Within PBEsol, hexagonal Zn₃PdY₃Si₂ (#189) is found to have a lowest optical phonon at the zone centre (negative if imaginary) of 111.0 cm⁻¹.
Within MACE-MPA-0 (machine-learned potential), tetragonal Ni₂Ba₃O₆ (#139) is found to have a lowest optical phonon at the zone centre (negative if imaginary) of 65.88 cm⁻¹.